Calculated properties

Compound  Space group  System  Functional  Surface energy per unit area [J/m2]
PdCu₄(010) slab  C2/m, #12  t_film = 5.5 Å  r²SCAN  1.73